## F_Si defect 3.0 Å beneath the Co/Si-terminated (100) surface of CoSi, F does not stay on-site when relaxed
RPBE on rescaled rev-vdW-DF2 geometries results
remark: the same calculation in rev-vdW-DF2 missed its lab check on pure metals
segregation energy relative to the equivalent site 4.4 Å below the surface (negative if this site is favored): -0.27 eV

## antipolar o-Hf<sub>0.5</sub>Zr<sub>0.5</sub>O<sub>2</sub> (Pbca) with 18.8% Y cation substitution compensated by 4.69% vacancies on the O sublattice, 0 GPa, Hf<sub>13</sub>Zr<sub>13</sub>Y<sub>6</sub>O<sub>61</sub> quasirandom supercell, single configuration
LDA results
remark: not checked against measurements; the antipolar phase is strongly distorted; a more distorted form of the stress-free antipolar phase is lower
calculated band gap (counting any defect levels): 3.73 eV

## aqueous cleavage of the Si-As bond of Si(OH)3-AsH2 (a cluster model of arsenic-doped silicon) by F⁻, 3 additional explicit water molecules, 1 M etchant, associative mechanism
ωB97M-V/SMD//B3LYP-D4 results
remark: this method missed its lab check; in ωB97M-V/SMD it lies below a neighboring minimum, so is no barrier from that side
relative free energy of TS2 at 25 °C (Si-As cleavage, separated reactants taken as zero): 24.6 kJ mol⁻¹

## pristine (110) facet of GaP, reaction AsH3(g) → AsH2* + H* (dissociative adsorption; AsH2 goes to the Ga atom and H to the P atom) at two bonded surface atoms (bare Ga and bare P), simulation cell of area 1.25 nm²
r2SCAN+rVV10 results
remark: not checked against measurements
adsorption energy E<sub>ads</sub> of the reactant (negative = exothermic): -0.72 eV
energy of reaction from isolated reactants to product: -1.03 eV

## pristine α-Al<sub>2</sub>O<sub>3</sub>(0001), surface Al atom (bonded to 3 O, and to I of the adsorbate; 0.5 Å above the adsorbate-free surface's top heavy atom) beside reacted HfI4 (split into HfI3 (on Al and O) and I (on Al)), surface coverage 0.73 nm⁻²
r2SCAN ΔSCF on r2SCAN+rVV10 geometries results
remark: its lab check passed, but had no case like this; its calibration, in a metal, may not carry over; other products may be lower
Al 2p3/2 core-electron binding energy (CEBE) from the adsorbate-free substrate's vacuum level on a scale anchored to one measured line: 77.78 eV

## loss of one H atom from adsorbed AlH<sub>3</sub>Br to the Mo(110) surface, leaving AlH<sub>2</sub>Br* and H*
optB88-vdW//rev-vdW-DF2 results
remark: this method puts whole depositions too far uphill; a bond is so stretched that an adsorbate may be little more than its pieces
ΔE<sub>rxn</sub> (species adsorbed separately): -0.18 eV

## amorphous InGaZnO4 of low density (5.53 g/cm³), O atom (bonded to 1 In and 2 Ga; 3.97 Å from the defect) (the lower in shift of 2 such) at interstitial H (charge +1; as a hydroxyl; nearest metals Zn at 2.3 Å, Zn at 2.4 Å, In at 2.5 Å, Ga at 2.7 Å and Ga at 3.4 Å)
r²SCAN results
remark: not checked against measurements; a learned potential made the glass; without the cell's charged background, about 0.2 eV higher per unit of positive charge; with the core hole its sign may differ
O 1s binding energy shift without final-state effects, relative to the O average in the defect-free film: -0.11 eV
initial-state O 1s core-level binding energy shift relative to the same atom in the defect-free structure: -0.02 eV

## gaseous Fe(acac), name: (acetylacetonato)iron
B2GP-PLYP-D3(BJ)//ωB97X-D3(BJ) results
remark: not checked against measurements; a ground state's spin is unsure
ionisation energy (vertical): 6.59 eV
adiabatic ionization energy: 6.20 eV
adiabatic electron affinity E<sub>ea</sub>: 0.45 eV